formula, space group, case, theory, remark, formation energy [eV/atom]
Rb4HgP2, R-3m, -, PET-OMAD-S (machine-learned potential), -, -0.35
Sc2HfO, P63/mmc, -, OFR2, -, -1.53
NiIn5, "P4/mmm, No. 123", -, HSE06, doubtful: it includes the strain energy of another functional's geometry, -0.03
PbTeS4, P2/m, -, r2SCAN+rVV10, doubtful: it includes the strain energy of another functional's geometry, -0.05
BeZn2Te3, Cmc21, -, r²SCAN, -, -0.52
AgIn3As2Te2, "P-4m2, No. 115", -, PBEsol, -, -0.20
Cu2SiSeS2, Cc, -, r²SCAN, -, -0.48
CsBiCl6, R-3m, -, r²SCAN, -, -1.11
ZrMoSiC3, "P3m1, No. 156", -, PET-OMat-S (machine-learned potential), -, 0.13
Au2SnBi, "P-6m2, No. 187", "P-6m2 ordered phase, 50% dissimilar pairs", PET-OMat-S (machine-learned potential), -, -0.11
Mg2Zn2S2TeSe, "Pm, No. 6", -, PET-OMat-S (machine-learned potential), -, -0.92
Ni2V2Si3Ge, "P4mm, No. 99", -, AM05, -, -0.34
Ta2Se5, C2/c, -, TPSS, doubtful: it includes the strain energy of another functional's geometry, -0.52
C17H15NO4, P1, -, rVV10, doubtful: the cell isn't fully relaxed, -0.20
Y3Ni2MnAl3, "P-62m, No. 189", -, PBEsol, -, -0.44
Cs2ScAgH6, "Fm-3m, No. 225", -, HSE06, -, -0.16